Calculated properties

Ti3Ag4 (I4/mmm) was studied in r2SCAN meta-GGA, where its electronic DOS in a window of about ±0.4 eV centered on the Fermi energy equals 0.559 states/eV per atom, its spin polarization P close to the Fermi level equals 5.87 % and its largest on-site spin moment equals 0.743 μ_B.

Ga substituting for Sn in Zr2Sn (P4/nmm) (1 in 8) was studied in DFT (PBEsol), where its electronic DOS in a window of about ±0.4 eV centered on the Fermi energy equals 0.806 states/eV per atom.

D022 VPt3 (I4/mmm) was studied in DFT (PBEsol), where its electronic DOS in a window of about ±0.4 eV centered on the Fermi energy equals 0.956 states/eV per atom, its spin polarization P close to the Fermi level equals 15.62 % and its largest on-site spin moment equals 0.469 μ_B. Measurements on VPt3 (phase not stated) find an ordered moment of 1 μB (for V, 1.7 K, atomically ordered).

Within MS-B86bl, an Ir-on-Rh substitution (site 2 of 2) in La8Rh5Ag (I-4) (1 in 10) is found to have an electronic DOS in a window of about ±0.4 eV centered on the Fermi energy of 0.608 states/eV per atom.

Within r2SCAN meta-GGA, a Pd-on-Au substitution (5-fold site) in LaAu3In4 (P4/mmm) (1 in 12) is found to have an electronic DOS in a window of about ±0.4 eV centered on the Fermi energy of 0.418 states/eV per atom.

Within rVV10, As substituting for Se (site 5 of 5) in Zr2Pt3S5Se5 (P3m1) (1 in 15) is found to have an electronic DOS in a window of about ±0.4 eV centered on the Fermi energy of 0.198 states/eV per atom.

An Al-on-Fe substitution in MnFeSi (P-62m) (16.7% Al) was studied in OFR2, where its electronic DOS in a window of about ±0.4 eV centered on the Fermi energy equals 0.453 states/eV per atom, its spin polarization P close to the Fermi level equals -31.27 %, its total magnetization of the cell equals 25.34 μ_B and its largest on-site spin moment equals 3.003 μ_B.

Within r2SCAN+SOC, SrTiPd6 (P4/mmm) is found to have an electronic DOS in a window of about ±0.4 eV centered on the Fermi energy of 0.548 states/eV per atom.

Hf12Ta8Ga11Ge (Amm2) was studied in r2SCAN meta-GGA, where its electronic DOS in a window of about ±0.4 eV centered on the Fermi energy equals 0.444 states/eV per atom.

Within rev-vdW-DF2, a Ta-on-Nb substitution in NbMoSe2Te2 (P-6m2) (1 in 4) (remark: doubtful: the cells may differ in a second way, such as a distortion that only some of them made, so their differences needn't come from the stated change) is found to have an electronic DOS in a window of about ±0.4 eV centered on the Fermi energy of 0.593 states/eV per atom.

A neutral Nb vacancy (site 2 of 5) in TaNb5As3P3 (Imm2) (48-atom cell) was studied in r2SCAN+D3(BJ), where its electronic DOS in a window of about ±0.4 eV centered on the Fermi energy equals 0.352 states/eV per atom.

Within r2SCAN meta-GGA, a neutral Pd-on-Fe antisite defect in Fe2Pd3Ni3 (Pmmm) (32-atom cell) is found to have an electronic DOS in a window of about ±0.4 eV centered on the Fermi energy of 0.670 states/eV per atom, a spin polarization P close to the Fermi level of -60.65 %, a total magnetization of the cell of 36.3 μ_B and a largest on-site spin moment of 3.410 μ_B.

Within TM, Au2AgIn2Sn (P-4m2) (remark: doubtful) is found to have an electronic DOS in a window of about ±0.4 eV centered on the Fermi energy of 0.401 states/eV per atom.

A Nb-on-W substitution in WMoPd4 (P4/mmm) (1 in 9) was studied in HSE06 hybrid DFT, where its electronic DOS in a window of about ±0.4 eV centered on the Fermi energy equals 0.584 states/eV per atom.

BaLa2Mn2O7 (I4/mmm) was studied in AM05+U, where its electronic DOS in a window of about ±0.4 eV centered on the Fermi energy equals 0.086 states/eV per atom, its spin polarization P close to the Fermi level equals 100 % and its largest on-site spin moment equals 3.925 μ_B.

Be substituting for Al in Nb2AlC MAX phase (P63/mmc) (1 in 8) was studied in r2SCAN+SOC, where its electronic DOS in a window of about ±0.4 eV centered on the Fermi energy equals 0.346 states/eV per atom.

An Al-on-Ga substitution in ScZn2Ga2 (I4/mmm) (1 in 10) was studied in HSE12, where its electronic DOS in a window of about ±0.4 eV centered on the Fermi energy equals 0.182 states/eV per atom.

Within HSE06 hybrid DFT, a neutral Cu vacancy (site 1 of 2) in NiCu2Al (I-4m2) (32-atom cell) is found to have an electronic DOS in a window of about ±0.4 eV centered on the Fermi energy of 0.309 states/eV per atom.

A neutral H interstitial in SrMgAg5 (I-4m2) (28-atom cell) was studied in BEEF-vdW, where its electronic DOS in a window of about ±0.4 eV centered on the Fermi energy equals 0.350 states/eV per atom.

Cd substituting for Sn in Ta3Sn (Pm-3n) (25% Cd) was studied in r2SCAN meta-GGA, where its electronic DOS in a window of about ±0.4 eV centered on the Fermi energy equals 1.057 states/eV per atom.

Within DFT (PBEsol), Fe3PtPdNi3 (P4mm) is found to have an electronic DOS in a window of about ±0.4 eV centered on the Fermi energy of 1.004 states/eV per atom, a spin polarization P close to the Fermi level of -42.81 % and a largest on-site spin moment of 2.930 μ_B.

Within HSE06 hybrid DFT, a neutral Al-on-Ni antisite defect in Ni2ZnAl2 (P4/mbm) (30-atom cell) is found to have an electronic DOS in a window of about ±0.4 eV centered on the Fermi energy of 0.186 states/eV per atom.

Within HSE06 hybrid DFT, a neutral B vacancy in Ca3Ir2B (C2/c) (24-atom cell) is found to have an electronic DOS in a window of about ±0.4 eV centered on the Fermi energy of 0.346 states/eV per atom.

A neutral Ta vacancy (site 2 of 2) in TaWMoP3 (Pmm2) (48-atom cell) was studied in r2SCAN+SOC, where its electronic DOS in a window of about ±0.4 eV centered on the Fermi energy equals 0.369 states/eV per atom.